First-principles data

## Mg2Cd4SeS3Te2 (No. 1)
PBEsol results
bulk modulus: 50 GPa